Crystal; Space group; Method; Remark; Result
Ag3SnP7; P2_1/m, No. 11; r2SCAN + SOC; The undoped crystal's own electrons and holes change the coefficient by 10 μV/K or more up to 10¹⁸ per cm³ at 600 K and up to 10¹⁹ at 900 K, and the second set's often at heavier doping and lower temperature too. Those values hang on the gap, and on giving electrons and holes the same relaxation time. r2SCAN usually makes a gap too narrow. HSE06 gives these bands a gap of 1.09 eV; undoped carriers of each sign (300 K) 2.8e+13 per cm³
CdAl4As4Se; R3m, No. 160; HSE06 + SOC; -; undoped carriers of each sign (900 K) 1.2e+14 per cm³
P2S7; P-1, No. 2; r2SCAN + SOC; -; undoped carriers of each sign (900 K) 1.3e+15 per cm³
Ag2ZnIn2S5; Cm; HSE06 + SOC; -; undoped carriers of each sign (600 K) 1.6e+14 per cm³
Ca2MgSb2; Cmc21; r2SCAN + SOC; The undoped crystal's own electrons and holes change the coefficient by 10 μV/K or more up to 10¹⁸ per cm³ at 900 K, and the second set's often at heavier doping and lower temperature too. Those values hang on the gap, and on giving electrons and holes the same relaxation time. r2SCAN usually makes a gap too narrow. HSE06 gives these bands a gap of 0.85 eV; undoped carriers of each sign (300 K) 1e+13 per cm³
paraelectric tin hypothiodiphosphate; -; r2SCAN + SOC; -; undoped carriers of each sign (900 K) 9.1e+14 per cm³
PbO (lead monoxide); Pnma, No. 62; r2SCAN + SOC; -; undoped carriers of each sign (900 K) 6e+14 per cm³
NaAsS2; P2_1/c, No. 14; HSE06 + SOC; -; undoped carriers of each sign (900 K) 5.2e+14 per cm³